At the r2SCAN meta-GGA level, AlFe$_{4}$Mn [P-1] shows an E$_{f}$ of -0.08 eV/atom.
At the rev-vdW-DF2 level, BiSbTe$_{3}$ [R3m] shows an E$_{f}$ of -0.17 eV/atom.
At the r2SCAN meta-GGA level, GdCaO$_{2}$ [R-3m] shows an E$_{f}$ of -3.05 eV/atom.
At the r2SCAN+rVV10 level, Nb$_{5}$B$_{6}$ [Cmmm] shows an E$_{f}$ of -0.86 eV/atom.
According to r2SCAN meta-GGA, shandite-type In$_{2}$Ni$_{3}$Se$_{2}$ has an E$_{f}$ of -0.36 eV/atom.
According to r2SCAN meta-GGA, tetragonal HoFe2Si2 [I4/mmm] has an E$_{f}$ of -0.59 eV/atom.
At the r2SCAN+rVV10 level, Gd$_{2}$CaTe$_{4}$ [C2/m] shows an E$_{f}$ of -1.72 eV/atom.
At the r2SCAN+rVV10 level, WBi$_{5}$Ag$_{18}$Se$_{18}$ [P1] shows an E$_{f}$ of -0.14 eV/atom.
According to r2SCAN+rVV10, ordered Cd$_{0.8}$Zn$_{0.2}$Se [R3m] has an E$_{f}$ of -0.73 eV/atom.
According to HSE06 hybrid DFT, Ca$_{4}$Zr$_{4}$Ge$_{7}$O$_{28}$C [P1] has an E$_{f}$ of -2.50 eV/atom.
According to PBE0, CuNaK$_{30}$F$_{32}$ [Pm-3m] (no spin) has an E$_{f}$ of -2.74 eV/atom.
According to r2SCAN meta-GGA, SrGeO3 [Pm-3m] has an E$_{f}$ of -2.44 eV/atom.